Q: What does PBE give for a neutral Nb vacancy in TaNb2N3 in R32 (under -1% of biaxial strain in the (0001) plane, 24-atom cell)?
A: The total magnetic moment per cell is 1.013 μB and the maximum local spin moment is 0.140 μB.

Task: estimate the PBE result for neutral interstitial H (H_i) in trigonal ordered Ge0.625Si0.375 in P3m1, trigonal (periodic cell with 32 atoms) (remark: doubtful).
Answer: total magnetic moment per cell 0.248 μB and maximum local spin moment 0.019 μB

Task: estimate the PBE result for substitutional N on the O site (NO) in ceria (CeO2) in Fm-3m, cubic (12.5% N doping).
Answer: total magnetic moment per cell 1 μB

Q: What does PBE give for a neutral vacant Nb site (VNb) in full-Heusler NbFe2Al in Fm-3m, cubic (periodic cell with 32 atoms) (remark: doubtful: the moment doesn't fit the electron count, so bands are partly filled on this k-mesh)?
A: The total magnetic moment per cell is 4.359 μB and the maximum local spin moment is 0.708 μB.